Computed values

Crystal, System, Method, Remark, Isotropic average Tr(A)/3 of the ⁶⁹Ga hyperfine tensor [MHz], Principal value of A(⁶⁹Ga) with the smallest magnitude [MHz], ⁶⁹Ga hyperfine coupling Ayy (intermediate-magnitude principal value) [MHz], ⁶⁹Ga hyperfine principal value (largest in magnitude) [MHz]
amorphous Ga-Zn oxide (Ga:Zn = 5:1), "Ga atom (neighbours O at 1.88, 1.92, 2.00, 2.01 and 2.03 Å; nearest metal Ga at 2.85 Å; 4.36 Å from the defect) at an O vacancy with two H 2.3 and 2.4 Å away (charge +1; as H2; the missing O was bonded to 3 Ga; the metals nearest to the vacant site are Ga at 1.7 Å, Ga at 2.6 Å, Ga at 2.8 Å, Ga at 2.9 Å and Ga at 3.4 Å)", r2SCAN meta-GGA, not checked against measurements; a learned potential made the glass; this method's Ga and In couplings were 30 to 70% too small in two measured radicals; the isotropic part lacks core polarization; this form is never the stable one in HSE06, 81.8, 79.3, 79.4, 86.7
amorphous In-Ga oxide (In:Ga = 1:1), "Ga atom (neighbours O at 1.82, 1.85 and 1.91 Å; H at 1.60 Å; nearest metal In at 2.94 Å; 1.6 Å from the defect) at an O vacancy holding one H (charge 0; as H on metal; the missing O was bonded to 1 In and 2 Ga; nearest metals Ga at 2.0 Å, Ga at 2.3 Å, In at 2.4 Å, In at 2.7 Å and In at 3.5 Å)", r2SCAN meta-GGA, not checked against measurements; a learned potential made the glass; this method's Ga and In couplings were 30 to 70% too small in two measured radicals; the isotropic part lacks core polarization; this form is never the stable one in HSE06, 136, 128, 128, 151
amorphous Ga2O3 (a-Ga2O3), "Ga atom (neighbours O at 1.83, 1.85, 1.85 and 1.88 Å; nearest metal Ga at 2.82 Å; 5.21 Å from the defect) at an O vacancy holding one H (charge 0; as H on metal; the missing O was bonded to 3 Ga; nearest metals Ga at 1.8 Å, Ga at 2.3 Å, Ga at 2.8 Å, Ga at 3.1 Å and Ga at 3.6 Å)", r2SCAN meta-GGA, not checked against measurements; a learned potential made the glass; this method's Ga and In couplings were 30 to 70% too small in two measured radicals; the isotropic part lacks core polarization; this form is never the stable one in HSE06, 48.5, 45.0, 45.4, 55.2